Ca₂Cu₂Ga (Immm) / r²SCAN / density of states within about 0.2 eV of the Fermi energy: 0.442 states/eV per atom
Pt2AuZn6 (C2/m), (001) surface, 15.7 Å film / r²SCAN / density of states within about 0.2 eV of the Fermi energy: 0.220 states/eV per atom
Fe₆SiGe₂(101̄0) (P6̄2m), 22.3 Å thin film / r²SCAN / density of states within about 0.2 eV of the Fermi energy: 0.450 states/eV per atom / spin polarization P close to the Fermi level: -51.12 % / highest spin moment of any atom: 2.880 μ_B
Ag₂PdSn(112̄0) (P6̄m2), 9.0 Å thin film / r²SCAN+SOC / density of states within about 0.2 eV of the Fermi energy: 0.474 states/eV per atom